A neutral Te interstitial in La5Zn2Te (space group I4/mcm) (32-atom cell) was studied in TM, where its density of states within about 0.4 eV of the Fermi level equals 1.037 states/eV per atom. A Zn substitutional on Al (Zn_{Al}) (site 1 of 4) in Co₅Cu₂Al₇ (space group P4/mmm) (7.14% Zn) was studied in r2SCAN meta-GGA, where its density of states within about 0.4 eV of the Fermi level equals 0.363 states/eV per atom. Au substituting for Ru in RuSn2 (space group I4/mcm) (1 in 8) was studied in HSE06 hybrid DFT, where its density of states within about 0.4 eV of the Fermi level equals 0.378 states/eV per atom. Within LAK, a Cl substitutional on Te (Cl_{Te}) (4-fold site) in Pt₄AgTe₈ (space group I4̄m2) (1 in 16) is found to have a density of states within about 0.4 eV of the Fermi level of 0.349 states/eV per atom. Sn4Cd2Te3S3 (space group Amm2) was studied in DFT (PBEsol), where its density of states within about 0.4 eV of the Fermi level equals 0.205 states/eV per atom. A neutral Zn vacancy (site 2 of 3) in MgLa2Cu3Zn4 (space group P-4m2) (40-atom cell) was studied in r2SCAN+SOC, where its density of states within about 0.4 eV of the Fermi level equals 0.675 states/eV per atom. Within HSE06 hybrid DFT, a neutral C antisite on the N site (C_{N}) (next to 2 Cr and 4 Ti) in Ti₄CrCN₄ (space group C2/m) (30-atom cell) (remark: not the ground state) is found to have a density of states within about 0.4 eV of the Fermi level of 0.253 states/eV per atom, a spin polarisation near the Fermi level of -6.10 %, a net spin moment of the cell of 6.134 μB and a largest spin moment on one atom of 2.443 μB. Within HSE06 hybrid DFT, a Mn substitutional on vanadium (Mn_{V}) (site 1 of 4) in TiV₈Mo₃ (space group P3m1) (1 in 24) is found to have a density of states within about 0.4 eV of the Fermi level of 0.436 states/eV per atom. An In substitutional on Pd (In_{Pd}) (5-fold site) in Y₂Pd₃PtGe₄ (space group C222) (1 in 9) was studied in r2SCAN meta-GGA, where its density of states within about 0.4 eV of the Fermi level equals 0.454 states/eV per atom. Within SOGGA, an Al substitutional on Mo (Al_{Mo}) in D019 MoCo₃ (space group P6₃/mmc) (16.7% Al) is found to have a density of states within about 0.4 eV of the Fermi level of 1.005 states/eV per atom, a net spin moment of the cell of 0.001 μB and a largest spin moment on one atom of 0.000 μB. Within r2SCAN meta-GGA, Sc₄Ni₂GaGe₄ (space group C2/m) is found to have a density of states within about 0.4 eV of the Fermi level of 0.435 states/eV per atom, a shear modulus (Hill average) of 65.17 GPa, a Young's modulus (Hill average) of 163.6 GPa, a Poisson's ratio (Hill average) of 0.255, a longitudinal speed of sound in a polycrystal of 5.775 km/s and a transverse speed of sound in a polycrystal of 3.312 km/s. A neutral Cu antisite on the Pd site (Cu_{Pd}) (next to 6 Cu, 3 In and 3 Pd) in Pd₄Cu₃In₂ (space group C2/m) (36-atom cell) was studied in r2SCAN meta-GGA, where its density of states within about 0.4 eV of the Fermi level equals 0.329 states/eV per atom. A Cd substitutional on Ta (Cd_{Ta}) in TaPd₂ (space group Immm) (1 in 9) was studied in HISS, where its density of states within about 0.4 eV of the Fermi level equals 0.419 states/eV per atom. A neutral interstitial H atom (Hᵢ) in Hf₆CN₂ (space group P3̄1m) (27-atom cell) was studied in optB88-vdW, where its density of states within about 0.4 eV of the Fermi level equals 0.659 states/eV per atom. Within r2SCAN meta-GGA, a Se substitutional on N (Se_{N}) (site 1 of 3) in TaW₄N₅ (space group P6̄m2) (1 in 20) (remark: doubtful: the cells may differ in a second way, such as a distortion that only some of them made, so their differences needn't come from the stated change) is found to have a density of states within about 0.4 eV of the Fermi level of 0.391 states/eV per atom. An Ir substitutional on Ru (Ir_{Ru}) (next to 1 Ag, 7 Al, 2 Co and 4 Ru) in Ru₃CoAgAl₅ (space group Cm) (1 in 9) was studied in r2SCAN+rVV10, where its density of states within about 0.4 eV of the Fermi level equals 0.353 states/eV per atom, its spin polarisation near the Fermi level equals -15.91 %, its net spin moment of the cell equals 7.027 μB and its largest spin moment on one atom equals 2.045 μB.